Calculated properties

Within DFT-r2SCAN, AlRbP [C2/m] is found to have a shear modulus μ of 21 GPa and a Young's modulus of 52 GPa.
In the lab, BaSnO3 (Pm-3m) shows a band gap of 3.1 eV (perovskite). Within DD-r2SCANH with spin-orbit coupling, cubic BaSnO3 [Pm-3m] is found to have a calculated bandgap energy of 3.56 eV.